Computed values

Calculations on L12 UIn$_{3}$ with DFT (r2SCAN) yield a density of 9.74 g/cm³, a formation energy ΔE$_{cp}$ relative to the most competing phases of -126 meV/atom, a cohesive energy per atom of 3.47 eV atom⁻¹ and a N(E$_{F}$) of 0.46 per eV per atom.